crystal, space group, method, result
Rb2MoTeF5, "P1, No. 1", r2SCAN+U, crystal density 3.89 g/cc; signed distance to the hull of all other phases (positive above) 81 meV atom⁻¹
Li7V2O4F7, C2, r2SCAN+U, crystal density 3.01 g/cc; signed distance to the hull of all other phases (positive above) 84 meV atom⁻¹
La8Fe2As9, "C2/m, No. 12", r2SCAN, crystal density 6.06 g/cc; signed distance to the hull of all other phases (positive above) 41 meV atom⁻¹; E_coh 5.02 eV atom⁻¹; total density of states (TDOS) at EF 0.20 per eV per atom
Fe7Pt, Im-3m, PBE, crystal density 9.78 g/cc; signed distance to the hull of all other phases (positive above) 23 meV atom⁻¹; E_coh 5.03 eV atom⁻¹; total density of states (TDOS) at EF 0.49 per eV per atom
SrVO3Cl, "Pnma, No. 62", r2SCAN, crystal density 3.99 g/cc; signed distance to the hull of all other phases (positive above) -15 meV atom⁻¹; E_coh 5.56 eV atom⁻¹
Li3NbO4, "P-43m, No. 215", r2SCAN, crystal density 3.26 g/cc; signed distance to the hull of all other phases (positive above) 49 meV atom⁻¹; E_coh 5.39 eV atom⁻¹
CsLi2Mg2Sn2, "R-3m, No. 166", r2SCAN, crystal density 3.40 g/cc; signed distance to the hull of all other phases (positive above) 80 meV atom⁻¹; E_coh 2.25 eV atom⁻¹; total density of states (TDOS) at EF 0.37 per eV per atom
AgAu2SI, "P4/nmm, No. 129", r2SCAN+rVV10, crystal density 9.49 g/cc; signed distance to the hull of all other phases (positive above) 83 meV atom⁻¹; E_coh 3.12 eV atom⁻¹
HgPd(CN)2, "Imm2, No. 44", LDA, crystal density 6.10 g/cc; total density of states (TDOS) at EF 0.05 per eV per atom
Lu(OH)Cl2, "P-1, No. 2", r2SCAN+D4, crystal density 4.28 g/cc
KCuS, "Pnma, No. 62", r2SCAN, crystal density 2.49 g/cc; signed distance to the hull of all other phases (positive above) 12 meV atom⁻¹; E_coh 3.42 eV atom⁻¹
Rb2Sr(O2)2, Ibam, r2SCAN, crystal density 4.15 g/cc; signed distance to the hull of all other phases (positive above) 10 meV atom⁻¹; E_coh 3.66 eV atom⁻¹